First-principles data

BaAu2S2 (I4_1/amd), neutral sulfur monovacancy (V_S) / r²SCAN / net moment change per monovacancy (ΔM_vac) 0.00 μB
FeAl4 (Im-3m) / r²SCAN / E_form -0.01 eV/atom
Ti5VRh6 (Immm) / r²SCAN / maximum atomic magnetic moment μ_max 1.61 μB / μ_0M_s 0.00 T / abs(P(EF)) 0.00 % / energy advantage of parallel spin alignment over the best alternative arrangement -25 meV per magnetic atom
NaSrBr3 (Cmcm) / HSE06 / calculated energy band gap 5.32 eV
PdGeS3 (C2/m), Ga on Ge's site / r²SCAN+rVV10, against HSE06's band edges / min(ET − EV, EC − ET) for the deepest defect level 0.36 eV / donor level below the CBM 1.87 eV / dopant acceptor ionization energy EA − EV 0.36 eV
MgSnO3 (magnesium metastannate) (Cmcm) / r²SCAN / E_form -2.17 eV/atom
Ti2Zn3Al3 (Pmmm) / r²SCAN+rVV10 / G 88 GPa / Young's modulus E 212 GPa
Tl2BiTe3 (Immm), (010) surface / RPBE / work function φ 4.57 eV
Sr2CeO4 (distrontium cerate) (Pbam) / r²SCAN+rVV10 / G 51 GPa / Young's modulus E 132 GPa
Zn2BeO3 (Cmc21), (010) surface / r²SCAN+rVV10 / ionisation energy 6.36 eV
PdHf14ZrO32 (P1) / r²SCAN / net magnetic moment μ 0.00 μB per atom
Mn4Ni15Sb (P4/mmm) / r²SCAN (remark: the magnetic order is undecided) / net magnetic moment μ 1.15 μB per atom
Ba3Si2As4 (C2/c) / derived from a search for surface states (r²SCAN) / fraction of the bulk semilocal band gap retained at the surface 100 %
Ca2Ge3O8 (C2/m) / HSE06 / calculated energy band gap 5.03 eV
ScIBr2 (C2/m) / TASK / calculated smallest vertical gap minus fundamental gap at the TASK level 0.15 eV
spinel cobalt orthogermanate / r²SCAN+U / minimum anti-site pair energy 1.76 eV
Sc4Ga2O (I4/mmm) / r²SCAN / atomic volume 18.5 A^3/atom
Zr2TaGe2 (P4/mbm), (111)-oriented surface / r²SCAN / γ_surf 2.08 J m⁻²
InGe6Se8 (R-3) / r²SCAN+rVV10 / G 14 GPa / Young's modulus E 35 GPa
anti-CdI2-type disilver fluoride / rev-vdW-DF2 / net magnetic moment μ 0.00 μB per atom
Fe2Co2Al (I4/mmm) / r²SCAN / mass density 7.44 g cm⁻³ / energy relative to the most stable decomposition products 21 meV per atom / cohesion energy 4.78 eV/atom / Fermi-level density of states 0.33 per eV per atom
TaZn2Al (P4/mmm), (110)-oriented surface / r²SCAN / γ_surf 2.09 J m⁻²
La4PtSe3 (Cmmm) / r²SCAN+rVV10 / mass density 7.26 g cm⁻³ / energy relative to the most stable decomposition products 26 meV per atom / cohesion energy 5.88 eV/atom / Fermi-level density of states 0.59 per eV per atom
Pt4SeS3 (P-4m2) / r²SCAN / bulk modulus B 137 GPa
In2SiTe6 (C2/c), (10-1)-oriented surface / r²SCAN / γ_surf 0.09 J m⁻²
Dy2AuZn16 (R3m) / r²SCAN / E_form -0.31 eV/atom
Gd2MgIr2 (Immm) / r²SCAN / average vacancy-set energy 1.89 eV
ScCoSn (Pnma), (101)-oriented surface / r²SCAN (remark: on (101), next to Co and Sc) / E_ads(dissociated H2O, adjacent fragments, r2SCAN) -2.00 eV
NbPt2Zn (I4/mmm) / r²SCAN / atomic volume 15.4 A^3/atom
Li2MnSiO4 (lithium manganese orthosilicate) (Pmn2_1) / r²SCAN+U / E_form -2.63 eV/atom
Hg2NpO4 (P2_1/c) / HSE06 / calculated energy band gap 2.97 eV
Fe(SeO3)F (P2_1/c) / r²SCAN+U / G 36 GPa / Young's modulus E 93 GPa